Computed values

gas-phase dissociative electron attachment e⁻ + VH(NHMe)3 → V(NHMe)3 + H⁻ by r2SCAN-D4//ωB97X-D3(BJ) (remark: not checked against measurements) => thermochemical threshold at 0 K 1.89 eV
H-covered Si(110) with one adatom bound to each topmost Si, etch step (*Si)(*SiH)2Si(NH2) + HF(g) → (*Si)(*SiH)SiF(NH2) + *SiH2 (HF breaking the Si-Si chain bond), periodic slab with a lateral area of 1.25 nm² by RPBE//r2SCAN+rVV10 (remark: not checked against measurements) => binding energy of the reactant to the surface (negative if bound) -0.34 eV, E(product) − E(separated reactants) 0.52 eV, energy change on forming the product from the separated reactants at the most favourable site identified 0.46 eV
rock salt AlN with Li on 12.5% of the cation sites and Hf on 25% of the cation sites, stress-free, one quasi-random Al30Hf12Li6N48 cell by DFT (LDA) (remark: the same calculation in HSE06 missed its lab check) => computed E_gap (counting any defect levels) 0.84 eV
HCHO(ad) → HCO(ad) + H(ad) on EtCp/Ir(111) (EtCp precoverage 1.9 × 10¹⁴ cm⁻²), simulation cell of 1.61 nm² in the surface plane by optB88-vdW//rev-vdW-DF2 (remark: the same calculation in rev-vdW-DF2 missed its lab check on clean surfaces' barriers; the saddle is mainly another motion than the bond's breaking; the clean surface's cell may differ in width; the clean surface's value is doubtful) => ΔETS relative to the clean surface (gas-phase reference for both) 0.00 eV
cubic SrTiO3, Ba_{Sr} defect, using elemental reference phases for the atomic chemical potentials by r2SCAN with HSE06 band edges (remark: not checked against measurements) => defect formation energy with EF halfway between the VBM and CBM 0.33 eV, most stable charge state with the Fermi level at midgap 0.00 e
HI/θ-CuAl2(001) (Al termination, I precoverage 6.8 nm⁻²), simulation cell of 1.46 nm² in the surface plane by rev-vdW-DF2 (remark: this method missed its lab check on clean surfaces) => energy of adsorption (negative = exothermic) -0.25 eV
cubic ScAl (Pm-3m, #221), cobalt diffusion via vacancies, substituting for Sc, as a complex with a vacant Sc site by RPBE on r2SCAN geometries (remark: the same calculation in r2SCAN missed its lab check; the whole cell distorts, so it may depend on the cell's size; may not be converged with the cell's size) => activation energy of diffusion at a fixed vacancy concentration 1.18 eV
hexagonal SiC (P63mc, #186), Si self-interstitial at the Si-core basal 90° Shockley partial, 4H polytype, Burgers vector 1/3⟨1-100⟩, line along ⟨11-20⟩, glide plane (0001), core structure: glide set, with the single-period reconstruction, one defect per 12.3 Å of line by DFT (r2SCAN) (remark: not checked against measurements) => charge transition level ε(+2/0) at the dislocation core, relative to the bulk VBM 1.04 eV, charge transition level ε(0/-1) at the dislocation core, relative to the bulk VBM 1.42 eV, bulk defect level (+3/+2) above Ev 0.53 eV, bulk defect level (+2/0) above Ev 1.80 eV